formula & symmetry & method & result \\
\hline
BaAg2O2 & P-3m1 & r²SCAN+rVV10 & density 7.55 g/cm³; energy above competing phases 310 meV/atom; cohesive energy 3.88 eV/atom \\
Li₂ZnAl₂O₅ & Cc & DFT (PBEsol) & density 3.39 g/cm³ \\
Tl₃VO₄ & P6₃ & r2SCAN meta-GGA & density 7.03 g/cm³; energy above competing phases -42 meV/atom; cohesive energy 4.47 eV/atom \\
TiRuTe & F4̄3m & r2SCAN meta-GGA & density 8.08 g/cm³; energy above competing phases 41 meV/atom; cohesive energy 5.10 eV/atom \\
Cs2AgSb & Cmcm & r²SCAN+rVV10 & density 5.04 g/cm³; energy above competing phases -19 meV/atom; cohesive energy 2.38 eV/atom \\
LiCaYIr3 & R3m & r2SCAN meta-GGA & density 11.23 g/cm³; cohesive energy 5.41 eV/atom; states at Fermi level 0.851 per eV per atom \\
CaAg₂HgCl₆ & R3̄ & r²SCAN+rVV10 & density 4.47 g/cm³; energy above competing phases 46 meV/atom; cohesive energy 3.04 eV/atom \\
CsScCl3 & P63/mmc & DFT (PBEsol) & density 3.42 g/cm³; states at Fermi level 0.46 per eV per atom \\